{"formula": "amorphous indium gallium zinc oxide with an atomic ratio of In:Ga:Zn = 4:1:1", "case": "O atom (bonded to 4 In at 2.12 to 2.40 Å), sample 5, generated by quenching, no defect introduced", "xc": "r2SCAN", "remark": "such values missed their lab check; a learned potential made the glass", "quadrupole coupling C_Q of ¹⁷O [MHz]": -3.38, "field-gradient asymmetry η": 0.52}
{"formula": "amorphous indium gallium zinc oxide with an atomic ratio of In:Ga:Zn = 1:2:1", "case": "O atom (bonded to 1 In and 2 Ga; 2.71 Å from the defect) at an O vacancy holding one H (charge -1; as H on metal; the missing O was bonded to 1 In and 2 Ga; nearest metals Ga at 1.7 Å, Ga at 2.1 Å, Ga at 2.5 Å, In at 3.2 Å and In at 3.4 Å)", "xc": "LAK on r2SCAN geometries", "remark": "such values missed their lab check; a learned potential made the glass; metals trap two of the electrons, and in HSE06 such forms are almost never as stable as charge +1; includes a lasting rearrangement of the glass", "quadrupole coupling C_Q of ¹⁷O [MHz]": 5.27}
{"formula": "InGaZnO4 quenched into the amorphous state at 270 K ps⁻¹", "case": "O atom (bonded to 1 Ga and 3 Zn; 2.89 Å from the defect) at an O vacancy (charge +2; the missing O was bonded to 1 In, 1 Ga and 1 Zn; nearest metals Zn at 1.9 Å, In at 2.2 Å, Zn at 2.5 Å, Ga at 3.1 Å and Zn at 3.4 Å)", "xc": "HSE06 on r2SCAN geometries", "remark": "such values missed their lab check; a learned potential made the glass; includes a lasting rearrangement of the glass", "quadrupole coupling C_Q of ¹⁷O [MHz]": 2.10}
{"formula": "amorphous GaZnO_x (Ga/Zn = 1/1)", "case": "O atom (bonded to 1 Ga and 2 Zn; 2.19 Å from the defect) at interstitial H (charge -1; as a hydroxyl; nearest metals Zn at 2.4 Å, Zn at 2.4 Å, Zn at 2.6 Å, Zn at 2.7 Å and Zn at 3.2 Å)", "xc": "HSE06 on r2SCAN geometries", "remark": "such values missed their lab check; a learned potential made the glass; metals trap two of the electrons; includes a lasting rearrangement of the glass", "quadrupole coupling C_Q of ¹⁷O [MHz]": 4.76}